Computed values

When Zn-site As (AsZn) in ilmenite-type ZnTiO$_3$ in R$\bar{3}$ (on 1 of 8 sublattice sites) is calculated with SOGGA, the substitution energy is 2.81 eV.
We ran DFT (PBEsol) on Ir-site Nb (NbIr) in tetragonal IrO$_2$ in P4$_2$/mnm (on 1 of 8 sublattice sites) and found that its substitution energy is -5.20 eV.
When Al substituting for Ge in Yb2SnGe2 in P4/mbm (1 in 12) is calculated with SevenNet-l3i5 (machine-learned potential), the substitution energy is 0.65 eV.
When As-site S (SAs) in hexagonal Sr$_5$As$_3$H in P6$_3$/mcm (on 1 of 12 sublattice sites) is calculated with hybrid DFT (HSE06) (remark: doubtful: it includes the strain energy of another functional's geometry), the substitution energy is -0.03 eV.
We ran hybrid DFT (HSE06) on In substituting for Mo in gamma-MoC in P-6m2 (1 in 18) and found that its substitution energy is 5.69 eV.
When In-site Zr (ZrIn) in tetragonal ZnInAlTe$_4$ in I$\bar{4}$ (on 1 of 5 sublattice sites) is calculated with GAM (remark: doubtful: it includes the strain energy of another functional's geometry), the substitution energy is 0.80 eV.
When Sb substituting for Al (site 1 of 3) in WAl5 in P6322 (1 in 30) is calculated with hybrid DFT (HSE06), the substitution energy is 2.01 eV.
We ran DFT (PBEsol) on In-site Pb (PbIn) in tetragonal AgInS$_2$ (on 1 of 8 sublattice sites) and found that its substitution energy is 1.31 eV.
When In-site Cd (CdIn) (site 2 of 2) in tetragonal In$_3$Ga$_5$Sb$_8$ in P$\bar{4}$m2 (on 1 of 6 sublattice sites) is calculated with TM (remark: doubtful: it includes the strain energy of another functional's geometry), the substitution energy is 0.39 eV.
When Tl-site Sn (SnTl) (site 1 of 2) in rhombohedral RbTlBr$_3$ in R$\bar{3}$ (on 1 of 6 sublattice sites) is calculated with BEEF-vdW (remark: doubtful: it includes the strain energy of another functional's geometry), the substitution energy is -0.74 eV.
When Sc-site Cd (CdSc) in cubic MgScNiCu in F$\bar{4}$3m (on 1 of 8 sublattice sites) is calculated with DFT (PBEsol), the substitution energy is 1.04 eV.
When Cd-site Te (TeCd) in chalcopyrite CdSnAs$_2$ (on 1 of 8 sublattice sites) is calculated with TPSS (remark: doubtful: it includes the strain energy of another functional's geometry), the substitution energy is 1.64 eV.
We ran PET-MAD-S 1.6 (machine-learned potential) on Nb-site Ti (TiNb) in orthorhombic TaNb$_2$W$_4$Mo in Pmmm (on 1 of 8 sublattice sites) and found that its substitution energy is -0.22 eV.
When Si-site Al (AlSi) (site 1 of 3) in trigonal GeSi$_5$C$_5$Sn in P3 (on 1 of 15 sublattice sites) is calculated with PET-OMat-S (machine-learned potential), the substitution energy is 0.44 eV.
When Li substituting for Pd in BaPdGa6 in P4/mmm (1 in 4) is calculated with DFT (r2SCAN), the substitution energy is 1.40 eV.
We ran r²SCAN+rVV10 on Al-site Cr (CrAl) (6-fold site) in θ-Al$_2$O$_3$ (on 1 of 12 sublattice sites) (remark: doubtful: it includes the strain energy of another functional's geometry) and found that its substitution energy is 2.32 eV.
We ran DFT (PBEsol) on Ti-site Hf (HfTi) in monoclinic TiBi$_4$ in C2/c (on 1 of 6 sublattice sites) and found that its substitution energy is 0.23 eV.
We ran SG4 on Ge-site B (BGe) in stannite Cu$_2$CdGeS$_4$ (on 1 of 4 sublattice sites) and found that its substitution energy is 0.38 eV.
When Cl substituting for Se (next to 6 Pb) in PbSnSe2 in R-3m (1 in 16) is calculated with DFT (PBEsol), the substitution energy is -0.22 eV.
We ran TM on Ta-site Hf (HfTa) in monoclinic TaZn$_2$Al$_5$ in C2/m (on 1 of 4 sublattice sites) (remark: doubtful: it includes the strain energy of another functional's geometry) and found that its substitution energy is -0.45 eV.
When Au-site Y (YAu) in L10 AuCu in P4/mmm (on 1 of 16 sublattice sites) is calculated with DFT (PBEsol), the substitution energy is -0.84 eV.
When Zr-site Ti (TiZr) (site 2 of 2) in monoclinic Zr$_2$Ta$_2$WC$_5$ in Cm (on 1 of 6 sublattice sites) is calculated with DFT (PBEsol), the substitution energy is 0.20 eV.
We ran SevenNet-l3i5 (machine-learned potential) on Sr-site Ba (BaSr) in orthorhombic SrGa$_2$Te$_4$ in Cccm (on 1 of 4 sublattice sites) and found that its substitution energy is -0.34 eV.
When Nb substituting for V (next to 2 Ru and 6 V) in V8Ru in I4/mmm (1 in 24) is calculated with r²SCAN-L (remark: doubtful: it includes the strain energy of another functional's geometry), the substitution energy is 0.37 eV.
When vanadium-site Ta (Ta$_\text{V}$) (site 1 of 2) in InVO$_4$-I (on 1 of 4 sublattice sites) is calculated with r²SCAN+rVV10, the substitution energy is -1.33 eV.
We ran SOGGA11 on Sn-site Be (BeSn) in tetragonal SnS$_2$ in I4$_1$/amd (on 1 of 8 sublattice sites) and found that its substitution energy is 1.97 eV.
When W substituting for Mo in V2MoSe6 in P-1 (1 in 4) is calculated with SOGGA (remark: doubtful: it includes the strain energy of another functional's geometry), the substitution energy is 0.44 eV.
We ran r²SCAN+SOC on Sb-site Te (TeSb) (8-fold site) in triclinic NaInSb in P1 (on 1 of 12 sublattice sites) (remark: doubtful: it includes the strain energy of another functional's geometry) and found that its substitution energy is -0.31 eV.
When Ta-site Na (NaTa) (12-fold site) in tetragonal Ta$_3$B$_2$ in P4/mbm (on 1 of 18 sublattice sites) is calculated with DFT (r2SCAN), the substitution energy is 4.07 eV.
We ran DFT (r2SCAN) on Ge substituting for Se in Ga2Se2Te in I41md (1 in 16) and found that its substitution energy is 2.40 eV.
We ran TM on Rh-site Pd (PdRh) in orthorhombic CrIr$_2$Rh in Ama2 (on 1 of 8 sublattice sites) (remark: doubtful: it includes the strain energy of another functional's geometry) and found that its substitution energy is 0.60 eV.
We ran PET-MAD-S 1.6 (machine-learned potential) on Sc substituting for Ti (next to 4 Cu and 4 Ru) in Ti4Ru3Cu in Pmmm (1 in 16) and found that its substitution energy is -0.19 eV.